Simulation summary

## MnCo₃Ga₄ in P4/mmm, no. 123, (110) face, 3.9 Å film
HSE results
magnetic moment per atom: 1.13 μB per atom

## Ca₂MgCu₄Si₃ in P-4m2, no. 115, bismuth atom occupying a silicon lattice site (4-fold site), 1 in 12
HSEsol results
density of states within about 0.4 eV of the Fermi energy: 0.314 states/eV per atom